Computed values

O abstraction from adsorbed cyclo[CH(O)CHCHCHCH] by the Ir(211) surface to form Cp(ads) and O(ads) by rev-vdW-DF2 -> TS O···C distance (bond cleavage) 1.89 angstrom, TS imaginary mode frequency with a frozen slab (absolute value) 315 cm^-1, net atomic Bader charges summed over the adsorbate in the transition state -0.68 e, ΔZPE‡ (forward) -0.05 eV
elementary step CFO* + * → CF* + O* on W(110) by rev-vdW-DF2 -> TS O···C distance (bond cleavage) 1.74 angstrom, TS imaginary mode frequency with a frozen slab (absolute value) 419 cm^-1, net atomic Bader charges summed over the adsorbate in the transition state -1.45 e, ΔZPE‡ (forward) -0.05 eV
the reaction CF2O* → CF2* + O* on Ru(0001) by rev-vdW-DF2 -> TS O···C distance (bond cleavage) 2.00 angstrom, TS imaginary mode frequency with a frozen slab (absolute value) 419 cm^-1, net atomic Bader charges summed over the adsorbate in the transition state -0.89 e, ΔZPE‡ (forward) -0.05 eV
surface reaction CO$_{2}$* → CO* + O* on the Si-terminated PtSi(011) surface (axes b < a < c) by rev-vdW-DF2 -> TS O···C distance (bond cleavage) 2.36 angstrom, TS imaginary mode frequency with a frozen slab (absolute value) 90 cm^-1, net atomic Bader charges summed over the adsorbate in the transition state -1.62 e, ΔZPE‡ (forward) -0.05 eV
the reaction cyclo[CH(O)CHCHCHCHCH]* → C6H6* + O* on Mo(111) by rev-vdW-DF2 -> TS O···C distance (bond cleavage) 1.64 angstrom, TS imaginary mode frequency with a frozen slab (absolute value) 154 cm^-1, net atomic Bader charges summed over the adsorbate in the transition state -1.71 e, ΔZPE‡ (forward) -0.02 eV
elementary step COOH* + * → COH* + O* on Pt(111) by rev-vdW-DF2 -> TS O···C distance (bond cleavage) 1.94 angstrom, TS imaginary mode frequency with a frozen slab (absolute value) 475 cm^-1, net atomic Bader charges summed over the adsorbate in the transition state -0.51 e, ΔZPE‡ (forward) -0.09 eV
the reaction HCOO* → HCO* + O* on Ni(111) by rev-vdW-DF2 -> TS O···C distance (bond cleavage) 1.85 angstrom, TS imaginary mode frequency with a frozen slab (absolute value) 313 cm^-1, net atomic Bader charges summed over the adsorbate in the transition state -0.96 e, ΔZPE‡ (forward) -0.08 eV